Simulation summary

a-Ga-Zn-O (cation ratio Ga:Zn = 1:5), Zn atom (neighbours O at 1.94, 1.95, 1.98 and 1.99 Å; nearest metal Ga at 3.03 Å; 4.55 Å from the defect) at an O vacancy (charge +1; the missing O was bonded to 1 Ga and 2 Zn; nearest metals Ga at 1.8 Å, Zn at 2.0 Å, Zn at 2.7 Å, Zn at 2.8 Å and Zn at 2.8 Å)
functional: LAK on r²SCAN geometries
remark: not checked against measurements; a learned potential made the glass; the isotropic part lacks core polarization; this form is never the stable one in HSE06
isotropic ⁶⁷Zn hyperfine coupling: 6.9 MHz
principal ⁶⁷Zn hyperfine value (smallest in size): 6.0 MHz
principal ⁶⁷Zn hyperfine value (middle in size): 6.6 MHz
principal ⁶⁷Zn hyperfine value (largest in size): 8.0 MHz

amorphous phase of In-Ga-Zn-O with 3:1:2 cation stoichiometry, Zn atom (neighbours O at 1.92, 1.92 and 2.00 Å; nearest metal Ga at 2.88 Å; 2.09 Å from the defect) at an O vacancy (charge +1; the missing O was bonded to 1 In and 2 Zn; nearest metals In at 2.0 Å, Zn at 2.1 Å, Zn at 2.2 Å, In at 3.3 Å and Ga at 3.5 Å)
functional: HSE06 on r²SCAN geometries
remark: not checked against measurements; a learned potential made the glass; the isotropic part lacks core polarization; this form is never the stable one in HSE06
isotropic ⁶⁷Zn hyperfine coupling: 64.2 MHz
principal ⁶⁷Zn hyperfine value (smallest in size): 58.7 MHz
principal ⁶⁷Zn hyperfine value (middle in size): 59.8 MHz
principal ⁶⁷Zn hyperfine value (largest in size): 74.1 MHz

amorphous phase of In-Ga-Zn-O with 1:1:2 cation stoichiometry, Zn atom (neighbours O at 1.89, 1.98 and 1.98 Å; nearest metal Ga at 2.75 Å; 1.84 Å from the defect) at an O vacancy (charge +1; the missing O was bonded to 1 In, 1 Ga and 2 Zn; nearest metals Zn at 1.8 Å, Ga at 1.9 Å, In at 2.2 Å, Zn at 2.4 Å and In at 3.4 Å)
functional: LAK on r²SCAN geometries
remark: not checked against measurements; a learned potential made the glass; it may ionize in a larger cell; the isotropic part lacks core polarization; this form is never the stable one in HSE06
isotropic ⁶⁷Zn hyperfine coupling: 42.1 MHz
principal ⁶⁷Zn hyperfine value (smallest in size): 32.8 MHz
principal ⁶⁷Zn hyperfine value (middle in size): 37.4 MHz
principal ⁶⁷Zn hyperfine value (largest in size): 56.0 MHz

amorphous phase of In-Ga-Zn-O with 5:1:6 cation stoichiometry, Zn atom (neighbours O at 1.98, 2.03, 2.08, 2.15 and 2.49 Å; nearest metal Zn at 2.91 Å; 3.92 Å from the defect) at an O vacancy (charge +1; the missing O was bonded to 1 In, 1 Ga and 2 Zn; nearest metals Ga at 1.6 Å, In at 2.1 Å, Zn at 2.2 Å, Zn at 2.9 Å and Zn at 2.9 Å)
functional: LAK on r²SCAN geometries
remark: not checked against measurements; a learned potential made the glass; it may ionize in a larger cell; the isotropic part lacks core polarization; this form is never the stable one in HSE06
isotropic ⁶⁷Zn hyperfine coupling: 14.9 MHz
principal ⁶⁷Zn hyperfine value (smallest in size): 13.6 MHz
principal ⁶⁷Zn hyperfine value (middle in size): 14.2 MHz
principal ⁶⁷Zn hyperfine value (largest in size): 16.7 MHz